Computed values

compound, case, method, remark, result
InGaZnO4 in the amorphous phase, "O atom (bonded to 1 In and 2 Zn; to 1 In and 3 Zn without the defect; 3.70 Å from the defect) at an O vacancy (charge 0; the missing O was bonded to 1 Ga and 2 Zn; nearest metals Zn at 1.6 Å, Ga at 1.7 Å, Zn at 1.8 Å, Zn at 2.7 Å and Zn at 3.3 Å)", r²SCAN, such values missed their lab check; a learned potential made the glass, ¹⁷O NMR quadrupolar coupling parameter C_Q 4.74 MHz; electric-field-gradient (EFG) asymmetry η 0.65
amorphous In-Ga-Zn oxide (In:Ga:Zn = 1:1:2), "O atom (bonded to 2 In and 1 Zn at 1.95 to 2.18 Å), defect-free, quenched sample 5", LAK on r2SCAN geometries, such values missed their lab check; a learned potential made the glass, ¹⁷O NMR quadrupolar coupling parameter C_Q 4.37 MHz
amorphous oxide with a metal composition of In:Ga:Zn = 5:1:3, "O atom (bonded to 1 Ga and 2 Zn; 1.81 Å from the defect) at interstitial H (charge -1; as a hydroxyl; nearest metals Zn at 2.4 Å, Zn at 2.4 Å, In at 2.7 Å, In at 2.7 Å and Ga at 2.7 Å)", r²SCAN, "such values missed their lab check; a learned potential made the glass; it may ionize in a larger cell; metals trap two of the electrons, and in HSE06 such forms are almost never as stable as charge +1", ¹⁷O NMR quadrupolar coupling parameter C_Q 4.74 MHz; electric-field-gradient (EFG) asymmetry η 0.80
a-InZnO (In:Zn = 2:1), "O atom (bonded to 1 In and 3 Zn; 3.87 Å from the defect) at interstitial H (charge -1; as a hydroxyl; nearest metals Zn at 2.5 Å, Zn at 2.6 Å, In at 2.6 Å, In at 2.6 Å and In at 2.8 Å)", HSE06 on r2SCAN geometries, "such values missed their lab check; a learned potential made the glass; it may ionize in a larger cell; metals trap two of the electrons, and in HSE06 such forms are almost never as stable as charge +1; includes a lasting rearrangement of the glass", ¹⁷O NMR quadrupolar coupling parameter C_Q -3.24 MHz
amorphous In-Ga-Zn oxide (In:Ga:Zn = 4:1:1), "O atom (bonded to 3 In and 1 Ga at 1.90 to 2.30 Å), defect-free, quenched sample 4", LAK on r2SCAN geometries, such values missed their lab check; a learned potential made the glass, ¹⁷O NMR quadrupolar coupling parameter C_Q 1.92 MHz
a-InZnO (In:Zn = 1:5), "O atom (bonded to 1 In and 3 Zn; 3.54 Å from the defect) at interstitial H (charge +1; as a hydroxyl; nearest metals Zn at 2.4 Å, In at 2.8 Å, Zn at 2.8 Å, Zn at 2.8 Å and In at 2.9 Å)", r²SCAN, such values missed their lab check; a learned potential made the glass; includes a lasting rearrangement of the glass, ¹⁷O NMR quadrupolar coupling parameter C_Q -2.26 MHz; electric-field-gradient (EFG) asymmetry η 0.75
a-InZnO (In:Zn = 5:1), "O atom (bonded to 3 In; to 4 In without the defect; 2.98 Å from the defect) at interstitial H (charge -1; as H on metal; nearest metals In at 1.8 Å, In at 2.6 Å, In at 2.7 Å, In at 3.0 Å and In at 3.1 Å)", HSE06 on r2SCAN geometries, such values missed their lab check; a learned potential made the glass; usually not the lowest form at this charge, ¹⁷O NMR quadrupolar coupling parameter C_Q 3.57 MHz
amorphous oxide with a metal composition of In:Ga:Zn = 2:1:2, "O atom (bonded to 1 In and 3 Zn; 2.82 Å from the defect) at interstitial H (charge +1; as a hydroxyl; nearest metals In at 2.6 Å, In at 2.7 Å, Zn at 2.7 Å, Zn at 2.8 Å and Zn at 3.0 Å)", HSE06 on r2SCAN geometries, such values missed their lab check; a learned potential made the glass, ¹⁷O NMR quadrupolar coupling parameter C_Q -3.37 MHz
a-GaZnO (Ga:Zn = 2:1), "O atom (bonded to 2 Ga and 1 Zn; 3.57 Å from the defect) at interstitial H (charge -1; as a hydroxyl; nearest metals Ga at 2.5 Å, Ga at 2.5 Å, Zn at 2.6 Å, Zn at 2.7 Å and Ga at 3.1 Å)", LAK on r2SCAN geometries, "such values missed their lab check; a learned potential made the glass; metals trap two of the electrons, and in HSE06 such forms are almost never as stable as charge +1; includes a lasting rearrangement of the glass", ¹⁷O NMR quadrupolar coupling parameter C_Q 4.39 MHz
amorphous In-Ga oxide (In:Ga = 1:1), "O atom (bonded to 1 In and 3 Ga; 2.64 Å from the defect) at interstitial H (charge -1; as H on metal; nearest metals Ga at 1.7 Å, Ga at 2.2 Å, In at 2.3 Å, In at 2.9 Å and Ga at 3.1 Å)", r²SCAN, such values missed their lab check; a learned potential made the glass; usually not the lowest form at this charge; includes a lasting rearrangement of the glass, ¹⁷O NMR quadrupolar coupling parameter C_Q 2.74 MHz; electric-field-gradient (EFG) asymmetry η 0.83
amorphous In-Ga-Zn oxide (In:Ga:Zn = 5:1:6), "O atom (bonded to 3 In and 1 Zn at 2.04 to 2.25 Å), defect-free, quenched sample 2", r²SCAN, such values missed their lab check; a learned potential made the glass, ¹⁷O NMR quadrupolar coupling parameter C_Q -2.25 MHz; electric-field-gradient (EFG) asymmetry η 0.27
amorphous oxide with a metal composition of In:Ga:Zn = 2:1:1, "O atom (bonded to 3 In and 1 Zn at 2.05 to 2.23 Å), quenched, defect-free, sample ID 7", r²SCAN, such values missed their lab check; a learned potential made the glass, ¹⁷O NMR quadrupolar coupling parameter C_Q 2.98 MHz; electric-field-gradient (EFG) asymmetry η 0.61